Computed values

Formula, Case, Method, Remark, Result
a-InGaZnO4 with OH coverage of 6.9 nm⁻², "Ga atom (bonded to 3 C, and to O of the surface) of intact adsorbed GaMe3, adsorbed at a surface density of 0.86 × 10¹⁴ per cm²", HSE06 ΔSCF on r²SCAN+rVV10 geometries, "not checked against measurements; one small patch, and a learned potential made the glass; the surface is metastable, as it has a lower form; at best metastable, as a reacted form is lower", Ga 2p3/2 BE shift vs. Ga with 3 C neighbors in gaseous Me3Ga -2.06 eV
pristine β-Ga2O3(010), "surface Ga atom (bonded to 3 O, and to C of the adsorbate; 0.1 Å below the adsorbate-free surface's top heavy atom) beside reacted hexafluoroacetylacetone (enol) (split into C5HF6O2 (on Ga and O) and H (on O)), adsorbed at a surface density of 0.73 × 10¹⁴ per cm²", PBEsol ΔSCF on r²SCAN+rVV10 geometries, "its lab check passed, but had no case like this; the surface is metastable, as it has a lower form; other products may be lower", gallium 2p3/2 core-electron binding energy shift (ΔCEBE) from the same level in the substrate 0.33 eV